{"formula": "diamond cubic Si", "sg": "Fd-3m", "case": "interstitial F next to interstitial O, charge -1, Cs symmetry, atom: the defect's F, with 1 Si as neighbours", "xc": "r²SCAN", "on-site force constant along the stiffest axis (all other atoms fixed) [eV/Å²]": 8.65, "second-largest eigenvalue of the single-atom Hessian (all other atoms frozen) [eV/Å²]": 5.56, "on-site IFC (softest axis, other atoms fixed) [eV/Å²]": 3.22}
{"formula": "4H-SiC", "case": "Ti-C pair (Ti_{Si}–C_{i}), 4H polytype, charge 0, Cs symmetry, atom: the defect's C, with 1 C, 1 Si and 1 Ti as neighbours", "xc": "r²SCAN", "on-site force constant along the stiffest axis (all other atoms fixed) [eV/Å²]": 69.5, "second-largest eigenvalue of the single-atom Hessian (all other atoms frozen) [eV/Å²]": 21.3, "on-site IFC (softest axis, other atoms fixed) [eV/Å²]": 8.79}
{"formula": "GaAs", "case": "Be-for-Ga substitution (Be_{Ga}), charge -1, Td symmetry, atom: the defect's Be, with 4 As as neighbours", "xc": "r²SCAN", "on-site force constant along the stiffest axis (all other atoms fixed) [eV/Å²]": 6.81, "second-largest eigenvalue of the single-atom Hessian (all other atoms frozen) [eV/Å²]": 6.81, "on-site IFC (softest axis, other atoms fixed) [eV/Å²]": 6.80}
{"formula": "monoclinic HfO2", "case": "Si-O pair (Si_{Hf}–O_{i}), charge +1, at a 3-fold site of O, C1 symmetry, atom: the defect's O, with 1 O, 1 Si and 1 Hf as neighbours", "xc": "r²SCAN", "on-site force constant along the stiffest axis (all other atoms fixed) [eV/Å²]": 35.3, "second-largest eigenvalue of the single-atom Hessian (all other atoms frozen) [eV/Å²]": 15.1, "on-site IFC (softest axis, other atoms fixed) [eV/Å²]": 4.17}